Calculated properties

[r2SCAN+rVV10] α-cristobalite SiO2(101) with 4.9 single Si-OH groups per nm², reaction O-Zr(MeCp)2(OMe)* + O3 → O-Zr(MeCp)(OMe)(MeCpO3)* (oxidant's insertion; following O-H* + Zr(MeCp)2Me(OMe) → O-Zr(MeCp)2(OMe)* + CH4; the grafted Zr is bonded to one O of the surface), 1.63 nm² cell (remark: not checked against measurements): adsorption energy prior to reaction, negative for binding = -0.73 eV, reaction energy from separated reactants to product = -1.05 eV, reaction energy for the lowest-energy site found, from separated reactants to product = -1.13 eV
[hybrid DFT (HSE06)] HfSiO4 in #141, pair made of a Hf vacancy and Si on the Hf site, charge -1, spin 1/2, about C1 symmetry, nucleus: Hf with 8 O at 1.98 to 2.36 Å, 2.36 Å from the atom with the most spin: local spin population from Voronoi analysis = -0.008 electrons, p-projected spin magnetization within the atom's PAW sphere = -0.001 electrons, d contribution to the site's PAW-sphere spin magnetisation = -0.008 electrons
[PBEsol ΔSCF on r2SCAN+rVV10 geometries] hydroxylated hexagonal La2O3(0001), with 10.0 OH per nm², Hf atom (in C4H13HfN2O; bonded to O and 2 N, and to 3 O of the surface) of the adsorbed product of the step O-Hf(NMe2)3* + H2O → O-Hf(NMe2)2(OH)* + HNMe2 (earlier: Hf(NMe2)4 binds at O-H and loses NMe2 as HNMe2), coverage 0.83 per nm² (remark: not checked against measurements; one of several forms of this termination; the surface is metastable, as it has a lower form; the product may have lower forms; a little less sure, as it converged slowly; less sure for a transition metal in a compound): Hf 4f7/2 chemical shift ΔE_B relative to Hf with 4 N nearest neighbours in Hf(NMe2)4 vapour = -1.35 eV
[r2SCAN with HSE06 band edges] cubic Sc2O3, Ta incorporated on the Sc sublattice, on the 24d site with 6 O neighbours at a mean 2.12 Å (remark: a charge may not be stable): zero-phonon line (ZPL) for hole capture at q = +1 = 4.53 eV, reorganization energy for hole capture by the q = +1 defect = 0.86 eV, mean energy of the phonons coupled to hole capture by a centre of charge +1 = 81 meV, Huang–Rhys factor S (lower bound, hole capture, q = +1) = 10.6, classical activation energy for non-radiative capture of a hole by the defect with charge +1 = 3.92 eV, emission linewidth at 300 K for hole capture by the +1 charge state = 0.65 eV
[DFT (r2SCAN)] zinc-blende ZnS, P interstitial: P–S nearest-neighbour bond length for charge +3 = 2.15 Å, P–S nearest-neighbour bond length for charge +2 = 2.11 Å, P–S nearest-neighbour bond length for charge +1 = 2.16 Å, P–S nearest-neighbour bond length for charge 0 = 2.03 Å, P–S nearest-neighbour bond length for charge -1 = 2.08 Å
[r2SCAN ΔSCF on r2SCAN+rVV10 geometries] bare (110)-oriented tungsten surface, N atom (in CH3N; bonded to C, and to 3 W of the surface) of the adsorbed product of the step NMe2* → NMe* + CH3* (earlier: NMe2 is adsorbed alone), coverage 0.88 per nm² (remark: its lab check passed, but had no case like this; the product may have lower forms): N 1s core-level binding energy (CLBE, Fermi-level reference, aligned to one measured peak) = 397.48 eV
[DFT (r2SCAN)] amorphous phase of In-Ga-Zn-O with 4:1:1 cation stoichiometry, O atom (bonded to 3 In and 1 Zn at 1.94 to 2.43 Å), defect-free, quenched sample 6 (remark: such values missed their lab check; a learned potential made the glass): nuclear quadrupole coupling constant C_Q of ¹⁷O = 5.19 MHz, asymmetry parameter η of the electric field gradient tensor = 0.16
[ωB97M-V/C-PCM//B3LYP-D4] water-induced Si–O bond scission of Si(OH)3-OH in aqueous medium, 1 further explicit water, in pure water, an alternative to the lowest path found, associative path (remark: this method missed its lab check): effective activation Gibbs energy at 25 °C (maximum rise above the lowest preceding minimum, reactants included) = 108.7 kJ/mol
[DFT (r2SCAN)] Ru in #225, Cr_Ru at the (111) intrinsic stacking fault (remark: not checked against measurements): E_seg at the site nearest the fault plane, negative for binding = 0.019 eV, segregation energy at the lowest-energy site near the fault (negative = bound) = -0.037 eV
[ωB97M-V//r2SCAN+rVV10] HfF4(100) with an extra HfF4 formula unit, reaction Hf(OCH3)2* + F* + Si(CH3)3(OCH3)(g) → Hf(OCH3)3* + SiF(CH3)3(g) at the added Hf atom (originally bonded to 6 F), 1.52 nm² cell (remark: not checked against measurements): energy of reaction for ligand uptake = -0.29 eV
[rev-vdW-DF2//r2SCAN+rVV10] bare Ge(100), with buckled dimers (p(2×2)), etch step (*Ge)2(*GeI)GeI → the surface without it + GeI2(g) (GeI2 leaving, with its neighbour's I; once the site has reacted with 1 I2), 1.28 nm² cell (remark: r2SCAN+rVV10 missed its lab check on barriers; a structure isn't fully relaxed; for the first to leave a perfect terrace; the products lie above the transition state; the saddle covers only part of the step): activation barrier = 1.31 eV
[r2SCAN+rVV10] amorphous InGaZnO4 with 6.9 OH per nm², loss peak (mostly the O-H stretch of hydrogen-bonded OH bonded to Ga and In) in the infrared difference spectrum (after less before, reacting groups only, field normal to the surface, 20 cm-1 line width) of the step O-SiH3* + H2O → O-SiH2(OH)* + H2 (earlier: SiH3(NiPr2) binds at O-H and loses NiPr2 as HNiPr2), 1.2 nm² cell (remark: not checked against measurements; one small patch, and a learned potential made the glass; the product may have lower forms): IR band strength lost per cell, taken as that of one line with the same peak amplitude = 10 km/mol
[RPBE on r2SCAN geometries] IrAl in #221, Ag incorporated on the Al sublattice (remark: not checked against measurements; may not be converged with the cell's size): dissolution energy of Ag with elemental bulk Ag and Al as reference states = 2.42 eV
[a mean-field microkinetic model on RPBE//rev-vdW-DF2 (worse than guessing on published processes)] thermal ALD of ScSi on Sc/Si-terminated ScSi(010) (axes c < a < b) from Sc(MeCp)3, then Si2Cl6, then H2, doses: 10 Pa for 2 s then 100 Pa for 10 s then 100 Pa for 10 s, with 5 s purges (remark: this model missed its lab check; the model has no silicide that is richer in Si; growth from the precursor alone may be false; the precursor already loosens a ligand as it lands; the model has no sink for the precursor's carbon, so any that stays limits growth; some by-products' volatility is assumed; no growth of ScSi; that may be false, as this functional puts deposition too far uphill): net Sc gain per ALD cycle at a substrate temperature of 100 °C = 0.00 atoms/nm², net Sc gain per ALD cycle at a substrate temperature of 200 °C = 0.00 atoms/nm², net Sc gain per ALD cycle at a substrate temperature of 300 °C = 0.00 atoms/nm², net Sc gain per ALD cycle at a substrate temperature of 400 °C = 0.00 atoms/nm²
[r2SCAN ΔSCF] Ga2O3 with an amorphous structure, hydroxyl's O at an O vacancy holding two H (charge +2) (remark: a learned potential made the glass): O 1s XPS BE shift variability between sites (1 SD, n = 8) = 0.44 eV
[r2SCAN+rVV10] Mn_3 on clean Si(100)-p(2×2) with buckled dimers, unreacted with the surface (remark: this method missed its lab check; an atom lies within the surface; may include a change of the surface itself; the heaped form may be barely stable, or a saddle; the flat form isn't level): ΔE(upright or heaped − flat-lying) = 0.75 eV
[r2SCAN ΔSCF on r2SCAN+rVV10 geometries] bare alpha-Al2O3 (0001), Cl atom (bonded to Sn; one of 2 alike) of intact adsorbed SnCl4, coverage 0.73 per nm² (remark: its lab check passed, but had no case like this; partly dissociated, with a bond stretched by over 18%; at best metastable, as a reacted form is lower): BE(Cl 2p3/2) relative to E_vac of the surface prior to adsorption (single-line experimental calibration) = 203.08 eV
[HSE06 ΔSCF on r2SCAN+rVV10 geometries] clean (111)-oriented Cu2O surface, surface Cu atom (bonded to H and O; 0.8 Å below the adsorbate-free surface's top heavy atom) beside reacted SiH3(NiPr2) (split into C6H16NSi (on Cu and O) and H (on Cu)), coverage 0.81 per nm² (remark: its lab check passed, but had no case like this; another termination may be more stable; the surface is metastable, as it has a lower form; includes a rearrangement of the slab; other products may be lower; less sure for a transition metal in a compound): Cu 2p3/2 relative binding energy (substrate line set to zero) = 0.57 eV
[r2SCAN-D4/SMD//B3LYP-D4] Si-O bond breaking by H3PO4(aq) plus H3O⁺(aq) in SiO2 modeled as a Si(OH)3-OSi(OH)3 cluster, 3 further explicit waters, etchant at 1 mol/L, its parts already together, associative path (remark: this method missed its lab check): effective activation Gibbs energy at 25 °C (maximum rise above the lowest preceding minimum, reactants included) = 60.7 kJ/mol, log10 of the pseudo-first-order Eyring rate constant per bond in s⁻¹ at 25 °C and 1 mol/L preassociated etchant = 2.2
[PBEsol ΔSCF on r2SCAN geometries] TiN(001)/amorphous SiO2/TiN(001) with an excess of 1.7 O atoms nm⁻², N atom (bonded to 6 Ti at 2.06 to 2.19 Å; 2.0 Å from the defect's centre; 4.2 Å into the electrode from the electrode's other outer plane) at interstitial H (3.2 Å into the electrode from the electrode's outer plane) in a stack (remark: atoms' shifts narrowly missed their lab check; one small model of the interface): N 1s core-electron binding energy (CEBE) from the Fermi level, with one-line calibration to experiment = 397.28 eV, N 1s binding energy shift with respect to the average peak position within the electrode without the defect = -0.15 eV, initial-state (IS) core-level shift ΔE_IS of N 1s, with the mean binding energy inside the electrode of the defect-free system taken as zero = -0.05 eV, screening contribution to the N 1s binding-energy shift, referenced to the average inside the electrode of the defect-free stack = -0.10 eV
[DFT-PBEsol] a single Cu adatom on Au(100) (remark: the same calculation in r2SCAN+rVV10 missed its lab check on metal adatoms): adsorption energy relative to the free atom (negative = bound) = -3.592 eV
[DFT-PBEsol] interstitial O at the coincidence interface of C54 TiSi2(001) with bcc Ta(110), one solute atom per 1.18 nm², matched at 6:15 surface cells, rotated by 10.7°, Ta strained by 1.6% and 0.2%, with a the shortest axis and c the longest (remark: the same calculation in r2SCAN missed its lab check; an idealized interface, with no sites tried inside the Ta; the conductor would break within itself first): Rice-Wang change in work of separation per solute atom, solute on the Ta fracture surface (negative if embrittling) = -1.21 eV
[RPBE//r2SCAN+rVV10] (110) RuAl with 9.0 F nm⁻² on its terrace, etch step *RuF3 + *F → RuF4(g) (the Ru is an adatom, and takes F from the terrace), 1.00 nm² cell (remark: not checked against measurements; its electronic state is in doubt; other bonds change too; r2SCAN+rVV10's magnetism here may be an artefact; the initial surface has a lower form; the open-shell product is less sure): reaction energy to the separated products = 2.82 eV
[DD-PBE0 on HSE06 geometries] m-ZrO2, Os incorporated on the Zr sublattice, charge -1, spin 1/2, about C1 symmetry, nucleus: Zr with 7 O at 2.06 to 2.26 Å, 3.19 Å from the atom with the most spin (remark: not checked against measurements): C_Q(⁹¹Zr) = -20.1 MHz